Computed values

Calculations on AlPtMn (space group P6$_{3}$/mmc) with MACE-MPA-0 (machine-learned potential) yield a mean atomic volume of 14.8 Å³ per atom.

With GW (G₀W₀@HSE06), we obtain for SnS$_{2}$O$_{8}$ (space group C2/m) (at 2 GPa) a calculated minimum direct band gap of 6.443 eV.

Calculations on WSSe (space group P3m1) (-0.75% biaxial strain in the (0001) plane) with HSE06+D3 yield a lattice constant a of 3.180 Å, a c of 19.42 Å, a mass per unit volume of 8.637 g/cc, an average distance from each atom to its closest neighbor of 2.443 Å, a minimum first-shell coordination distance d$_{min}$ of S of 2.392 Å and a largest S–ligand distance in the first coordination shell of 2.399 Å.

With r2SCAN, we obtain for GaPu (space group Pm$\bar{3}$m) a heat of formation of -0.47 eV/atom.